Calculated properties

Calculations on a freestanding 0.75-nm-thick (101)-oriented thin film of ditungsten nitride (No. 141) (12 atomic layers thick, W termination on both surfaces, each cut 0.94 Å above the underlying N/W plane) with r2SCAN (remark: this method missed its lab check on elements' work functions; magnetic here, unlike the bulk, perhaps spuriously) yield a work function of 4.56 eV.
Calculations on initially bare Ag(111), after adsorbing 13.9 F per nm² (0.86 nm² cell) with rev-vdW-DF2//r2SCAN+rVV10 (remark: a rebuilt layer, which a real surface needn't reach; r2SCAN+rVV10 missed its lab check on level shifts) yield a work function Φ of 5.79 eV and a ΔΦ relative to the unmodified surface of 1.05 eV.
Calculations on Al(100) slab, initially bare, with S surface coverage of 3.1 atoms per square nanometre (surface area of 1.27 nm² per cell) with RPBE//r2SCAN+rVV10 (remark: a rebuilt layer, which a real surface needn't reach; r2SCAN+rVV10 missed its lab check on level shifts) yield a work function Φ of 4.43 eV and a ΔΦ relative to the unmodified surface of 0.19 eV.
With rev-vdW-DF2, we obtain for Al/Ru-terminated RuAl(110) with an adlayer of O atoms (in-plane cell area 1.01 nm²) (remark: the surface itself rearranges; lies above a mixture of thinner and denser layers in rev-vdW-DF2; may be far too high, as forms that rebuild the surface were set aside) a work function Φ at 13.8 nm⁻² of 5.63 eV and a q$_{Bader}$ per adsorbate (average, 13.8 nm⁻²) of -1.38 e.
With r2SCAN, we obtain for a free-standing wire, 0.66 nm across and running along [2$\bar{1}$$\bar{1}$0], of Ni$_2$Al$_3$ (No. 164) (Al$_6$Ni$_4$ per period, 10 atoms in total) (remark: this method missed its lab check on elements' work functions) a work function of 4.32 eV.
Calculations on initially bare Nb(110), after adsorbing 9.8 S per nm² (0.92 nm² cell) with rev-vdW-DF2//r2SCAN+rVV10 (remark: a rebuilt layer, which a real surface needn't reach; r2SCAN+rVV10 missed its lab check on level shifts) yield a work function Φ of 5.19 eV and a ΔΦ relative to the unmodified surface of 0.47 eV.
With RPBE on rescaled r2SCAN geometries, we obtain for a free-standing 0.74 nm thick (100) film of Ni2Si (Pnma) (18 atomic layers, both faces Ni-terminated and cut 0.63 Å above the next Ni layer) (remark: this method missed its lab check on elements' work functions) a work function of 4.52 eV.
With r2SCAN, we obtain for a free-standing wire, 0.58 nm across and running along [001], of hafnium disilicide (No. 63) (Hf$_2$Si$_4$ per period, 6 atoms in total) (remark: this method missed its lab check on elements' work functions) a work function of 4.17 eV.